Computed values

## Ti₂NbN₃ (space group #71)
PET-OMat-S (machine-learned potential) results
remark: without LO-TO splitting
highest-frequency Γ mode without LO–TO splitting: 549 cm-1